{"compound": "⅔ OH + ⅓ F on diamond (111) at +1% strain", "method": "r2SCAN", "E_vac − E_VBM [eV]": 6.10, "E_vac − E_CBM [eV]": 1.79}
{"compound": "⅔ H + ⅓ Cl on Si(111) at −2% strain", "method": "r2SCAN", "E_vac − E_VBM [eV]": 5.15, "E_vac − E_CBM [eV]": 4.61}
{"compound": "1:1:1 Cl/F/H-terminated diamond (111) surface", "method": "HSE06", "E_vac − E_VBM [eV]": 6.74, "E_vac − E_CBM [eV]": 1.43}
{"compound": "equimolar H/OLi/SH monolayer on the silicon face of cubic SiC(111) under a strain of −3%", "method": "HSE06", "E_vac − E_VBM [eV]": 4.59}
{"compound": "1:1:1 H/P/SH-terminated Si(111) surface (ε = −1%)", "method": "r2SCAN", "E_vac − E_VBM [eV]": 5.10, "E_vac − E_CBM [eV]": 4.44}
{"compound": "I/OH-functionalized Si(111) (I:OH = 2:1, ε = +1%)", "method": "HSE06", "E_vac − E_VBM [eV]": 5.43}